DD-PBE0 on HSE06 geometries gives a defect pair of a W atom occupying a Hf lattice site and a Sn atom occupying a Hf lattice site in monoclinic HfO2 (P21/c) (charge +1, spin 1/2, about C1 symmetry, nucleus: Hf with 7 O at 2.04 to 2.29 Å, 3.42 Å from the atom with the most spin) (remark: hardly checked against measurements for such a metal; the isotropic part lacks core polarization) an isotropic component of the ¹⁷⁷Hf hyperfine tensor of 5.98 MHz and an axial part (A∥ − A_iso)/2 of the ¹⁷⁷Hf hyperfine tensor of 0.59 MHz. DD-r²SCAN gives a defect pair of a Si-site vacancy and a P atom occupying a Si lattice site in low quartz (SiO2) (N↑ − N↓ equivalent to 1 μB at q = 0 and 0 μB at q = -1, higher-lying local minimum at q = -1) (remark: other motions may carry the capture; one vibration describes it poorly; such barriers missed their lab check, and real ones can be far lower) a ΔE_b for e⁻ capture (Marcus), initial charge state 0 of 0.44 eV.